r²SCAN run on amorphous InGaZnO4, O atom (bonded to 2 In and 1 Ga; to 3 In and 1 Ga without the defect; 2.36 Å from the defect) at an O vacancy holding one H (charge +1; as H on metal; the missing O was bonded to 3 In and 1 Ga; nearest metals In at 1.9 Å, In at 2.1 Å, Ga at 2.4 Å, In at 2.4 Å and Ga at 3.3 Å) (remark: such values missed their lab check; a learned potential made the glass; includes a lasting rearrangement of the glass) finished: quadrupole coupling C_Q of ¹⁷O = 5.99 MHz, field-gradient asymmetry η = 0.19
HSE06 on r²SCAN geometries run on amorphous InGaZnO_x (In/Ga/Zn molar ratio 2/1/1), O atom (neighbours Zn at 1.90 Å (which has 4 O), Zn at 2.01 Å (4 O), In at 2.17 Å (5 O), In at 2.25 Å (5 O); 2.56 Å from the defect) at an O vacancy holding two H (charge 0; as two H on metals; the missing O was bonded to 1 In, 1 Ga and 2 Zn; nearest metals In at 1.9 Å, Ga at 2.0 Å, Zn at 2.1 Å, Zn at 2.2 Å and Zn at 3.6 Å) (remark: such values missed their lab check; a learned potential made the glass) finished: quadrupole coupling C_Q of ¹⁷O = 3.59 MHz, field-gradient asymmetry η = 0.25
LAK on r²SCAN geometries run on amorphous InGaZnO_x (In/Ga/Zn molar ratio 3/1/2), O atom (bonded to 3 In and 1 Zn; 3.77 Å from the defect) at an O vacancy holding two H (charge +2; as one H on metal and a hydroxyl; the missing O was bonded to 2 In and 1 Ga; nearest metals Ga at 1.8 Å, In at 2.2 Å, In at 2.4 Å, Ga at 3.4 Å and Zn at 3.5 Å) (remark: such values missed their lab check; a learned potential made the glass; the sign means little, as η is near 1) finished: quadrupole coupling C_Q of ¹⁷O = -2.87 MHz
r²SCAN run on amorphous In-Zn oxide (In:Zn = 1:2), O atom (neighbours Zn at 2.00 Å (which has 4 O), In at 2.05 Å (5 O), In at 2.10 Å (5 O); 2.54 Å from the defect) at an O vacancy holding one H (charge +1; as H on metal; the missing O was bonded to 2 In and 2 Zn; nearest metals Zn at 2.0 Å, Zn at 2.1 Å, In at 2.1 Å, In at 2.4 Å and Zn at 3.4 Å) (remark: such values missed their lab check; a learned potential made the glass) finished: quadrupole coupling C_Q of ¹⁷O = 5.63 MHz, field-gradient asymmetry η = 0.55
HSE06 on r²SCAN geometries run on amorphous oxide of In and Ga in the atomic ratio 3:1, O atom (bonded to 3 In; to 4 In without the defect; 3.52 Å from the defect) at interstitial H (charge +1; as a hydroxyl; nearest metals In at 2.7 Å, In at 2.8 Å, In at 2.8 Å, Ga at 3.0 Å and In at 3.2 Å) (remark: such values missed their lab check; a learned potential made the glass; includes a lasting rearrangement of the glass) finished: quadrupole coupling C_Q of ¹⁷O = 4.57 MHz
r²SCAN run on amorphous In-Ga-Zn oxide (In:Ga:Zn = 2:2:1), O atom (bonded to 1 In, 1 Ga and 1 Zn; 2.04 Å from the defect) at interstitial H (charge +1; as a hydroxyl; nearest metals Zn at 2.4 Å, Zn at 2.4 Å, In at 2.7 Å, In at 3.4 Å and Ga at 3.5 Å) (remark: such values missed their lab check; a learned potential made the glass) finished: quadrupole coupling C_Q of ¹⁷O = 4.80 MHz, field-gradient asymmetry η = 0.11